DFT results

Calculations on CsFeF3 [C2/c] with r²SCAN+U yield an electron density-of-states effective mass of 7.3 mₑ, a conduction-band effective DOS at 300 K of 5e+20 per cm³, an E(next same-spin CB) − E(lowest CB) of 0.00 eV, an opposite-spin CB edge relative to the overall CB minimum of 0.10 eV, a valence-band density-of-states effective mass of 17 mₑ and an effective density of states in the valence band at 300 K of 1.8e+21 per cm³.
Calculations on tetragonal bismuth arsenate [I41/a] with r2SCAN yield an electron density-of-states effective mass of 1.6 mₑ, a conduction-band effective DOS at 300 K of 5e+19 per cm³, an energy distance from the lowest conduction band to the next of 1.01 eV, a hole mass of 1.3 mₑ, a valence-band density-of-states effective mass of 3.0 mₑ and an effective density of states in the valence band at 300 K of 1.3e+20 per cm³.
With r²SCAN+rVV10, we obtain for rhombohedral TlIn2NpBr6 [R3] an electron density-of-states effective mass of 13 mₑ, a conduction-band effective DOS at 300 K of 1.2e+21 per cm³, an E(next same-spin CB) − E(lowest CB) of 0.06 eV, an opposite-spin CB edge relative to the overall CB minimum of 0.33 eV, a hole mass of 39 mₑ and a valence-band density-of-states effective mass of 10 mₑ.
Calculations on triclinic C17H15N7O [P-1] with r²SCAN+rVV10 yield an electron density-of-states effective mass of 6.0 mₑ, a conduction-band effective DOS at 300 K of 3.7e+20 per cm³, an energy distance from the lowest conduction band to the next of 0.08 eV, a hole mass of 4.4 mₑ, a valence-band density-of-states effective mass of 9.4 mₑ and an effective density of states in the valence band at 300 K of 7.2e+20 per cm³.
With r²SCAN+U, we obtain for monoclinic Li4TiMoO6 [C2] an electron density-of-states effective mass of 2.6 mₑ, a conduction-band effective DOS at 300 K of 1.1e+20 per cm³, an E(next same-spin CB) − E(lowest CB) of 0.67 eV, a hole mass of 9.8 mₑ, a valence-band density-of-states effective mass of 12 mₑ and an effective density of states in the valence band at 300 K of 1e+21 per cm³.
Calculations on rhombohedral SrEu2V2O8 [R-3m] with r2SCAN yield an electron density-of-states effective mass of 3.0 mₑ, a conduction-band effective DOS at 300 K of 1.3e+20 per cm³, an E(next same-spin CB) − E(lowest CB) of 0.23 eV, an opposite-spin CB edge relative to the overall CB minimum of 0.26 eV, a valence-band density-of-states effective mass of 39 mₑ and an effective density of states in the valence band at 300 K of 6.1e+21 per cm³.
With r²SCAN+rVV10, we obtain for triclinic C18H20CoN4O6 [P-1] an electron density-of-states effective mass of 12 mₑ, a conduction-band effective DOS at 300 K of 9.8e+20 per cm³, an E(next same-spin CB) − E(lowest CB) of 0.87 eV, an opposite-spin CB edge relative to the overall CB minimum of 0.86 eV, a valence-band density-of-states effective mass of 12 mₑ and an effective density of states in the valence band at 300 K of 1e+21 per cm³.
Calculations on monoclinic Tl2HgUBr8 [P2/m] with r²SCAN+U yield an electron density-of-states effective mass of 12 mₑ, a conduction-band effective DOS at 300 K of 1.1e+21 per cm³, an E(next same-spin CB) − E(lowest CB) of 0.30 eV, an opposite-spin CB edge relative to the overall CB minimum of 0.88 eV, a hole mass of 2.3 mₑ and a valence-band density-of-states effective mass of 1.5 mₑ.